Simulation summary

PBEsol gives CaScS2 (P6_3/mmc) (on the lattice of CaYS2) a ρ(300 K) of 40.8 uOhm cm.
PBEsol predicts that WC-type NbN (+3% shear strain between [11-20] and [1-100]) (remark: doubtful) has a ρ(300 K) of 27.3 uOhm cm. Experiment gives unstrained NbN (phase not stated) a resistivity of 78 μΩ cm.